DFT results

Crystal & System & Method & Remark & Thermochemical threshold energy at 0 K [eV] \\
\hline
gas-phase dissociative electron attachment e⁻ + Si2H5(NiPr2) → SiH3SiHN(CH(CH3)2)2 + H⁻ & parent molecule: (diisopropylamino)disilane & CCSD(T)//ωB97X-D3(BJ) & not checked against measurements & 2.90 \\
gas-phase dissociative electron attachment e⁻ + PCl2(SMe) → PCl(SMe) + Cl⁻ & - & PBE0-D3(BJ)//ωB97X-D3(BJ) & not checked against measurements & -0.23 \\
gas-phase dissociative electron attachment e⁻ + In(MeCp) → In + MeCp⁻ & - & B2GP-PLYP-D3(BJ)//ωB97X-D3(BJ) & not checked against measurements & 1.57 \\
MoF + H⁻ channel of DEA to gaseous MoHF & - & PBE0-D3(BJ)//ωB97X-D3(BJ) & not checked against measurements & 1.89 \\